Crystal & Symmetry & Functional & Remark & Highest zone-center phonon frequency [cm⁻¹] \\
\hline
GeNi3Si2 & P4mm & MACE-MPA-0 (machine-learned potential) & without LO-TO splitting & 327 \\
SnZn$_{4}$Te$_{5}$ & Imm2 & DFT (r2SCAN) & without LO-TO splitting & 187 \\
Bi$_{3}$O$_{4}$I & P4/mmm & DFT (r2SCAN) & without LO-TO splitting & 494 \\
TiMo$_{5}$Ir$_{2}$ & P$\bar{4}$m2 & DFT (PBEsol) & without LO-TO splitting & 348 \\